Simulation summary

PET-MAD-S 1.6 (machine-learned potential) gives cubic trisilver arsenate (P-43n, cubic) (-3% biaxial strain in the (001) plane, other dimensions held) a strain energy of 16.26 meV/atom and an average in-plane stress (σxx + σyy)/2 (tensile > 0) of -6.520 GPa. PET-MAD-S 1.6 (machine-learned potential) gives tetragonal Zn2InSb2 (I4/mmm, tetragonal) (-2.4% biaxial strain in the (110) plane) a strain energy of 2.216 meV/atom and an average in-plane stress (σxx + σyy)/2 (tensile > 0) of -0.511 GPa. PET-MAD-S 1.6 (machine-learned potential) predicts that orthorhombic Zr3NiO (Cmcm, orthorhombic) (-1% biaxial strain in the (001) plane) has a strain energy of 2.675 meV/atom and an average in-plane stress (σxx + σyy)/2 (tensile > 0) of -2.685 GPa. SevenNet-l3i5 (machine-learned potential) predicts that hexagonal CrIr3 (P63/mmc, hexagonal) (+2.25% uniaxial strain along [0001], other dimensions held) has a strain energy of 10.13 meV/atom and an applied uniaxial stress (σ > 0 for tension) of 10.21 GPa.